| Crystal | Space group | System | Theory | Remark | Surface energy per unit area [J m-2] |
|---|---|---|---|---|---|
| cubic AlSb | - | (110) surface plane, 11.0 Å film | DFT (PBEsol) | doubtful: it includes the strain energy of another functional's geometry | 0.64 |
| ScZnInO4 | R3m | (11-20) surface, 8.6 Å film | DFT-LDA | doubtful: it includes the strain energy of another functional's geometry | 1.28 |
| InGaAlN3 | P3m1 | (11-20) surface plane, 4.9 Å film | PET-OMat-S (machine-learned potential) | - | 1.56 |
| MgTiAgTl | F-43m | (110) surface plane, 7.2 Å film | r2SCAN meta-GGA | - | 0.92 |
| Mg2CdZnO4 | P3m1 | (11-20) surface plane, 5.1 Å film | DFT (PBE) | - | 0.98 |
| wurtzite MgTe | P6_3mc | (11-20) surface plane, 11.5 Å film | DFT-LDA | doubtful: it includes the strain energy of another functional's geometry | 0.39 |
| Ni2SbTe2 | P6_3/mmc | (11-20) surface plane, 3.9 Å film | DFT (PBE) | - | 0.49 |
| CaMgGe | F-43m | (110) surface plane, 9.6 Å film | r2SCAN meta-GGA | - | 0.77 |